Simulation summary

- SrAg2SiSSe3 [P1]: AM05 orientationally averaged effective hole mass (harmonic average) 0.338 m0
- Ti2VWN2 [P4mm], on the lattice of Ti2TaWN2: PBEsol+DMFT calculated energy gap 0.00 eV
- BaCoSiO6 [P312]: HSE (remark: not the ground state) wavenumber of the lowest-lying optical phonon at the Brillouin zone centre (negative if imaginary) 92.26 cm-1
- NbMoCN [R3m], at 2.5 GPa: GGA-PBEsol V/N 10.5 Å³/atom
- GaAg3 [P-6m2]: r²SCAN bulk resistivity × MFP, c direction 12.21 10⁻¹⁶ Ω m²
- Cd5HgTe6 [P31m]: optB86b-vdW (remark: doubtful: it includes the strain energy of another functional's geometry) enthalpy of mixing ΔH_mix from the P63mc end members CdTe and HgTe 2.113 meV/atom
- BaZrS3 [Pm-3m]: DFT-LDA V/N 24.1 Å³/atom
- tetragonal perovskite KNbO3, uniaxially strained by +2% along [001], zero transverse strain: SevenNet-l3i5 (machine-learned potential) strain energy 1.501 meV/atom, uniaxial stress σ (positive in tension) 1.623 GPa
- ErMnCo4 [F-43m]: HSE magnetic moment per atom 2.24 Bohr magnetons per atom
- Ru2CuZn [P4mm]: DFT-LDA E_f -0.03 eV/atom
- ScSbO4 [Cmmm]: MACE-MPA-0 (machine-learned potential) arithmetic mean of the Voigt and Reuss shear moduli 84.13 GPa, Hill-averaged Young's modulus 215.0 GPa, ν (Hill average) 0.278, speed of sound (longitudinal, polycrystalline) 7.252 km/s, polycrystalline transverse sound velocity 4.025 km/s, Debye temperature from elastic constants 578.3 K
- ordered YInSe2.5S0.5 [Cm]: r²SCAN0 calculated energy gap 2.08 eV